Computed values

We ran GGA-PBEsol on ordered Ba₀.₂₅Sr₀.₇₅HAs (Imm2) and found that its mh* (harmonic average over directions) is 0.487 m_0.
When Co₂NiAl (P4/mmm) (ε_[110] = -1%, uniaxial) is calculated with GGA-PBEsol, the atomic volume is 10.9 Å³/atom.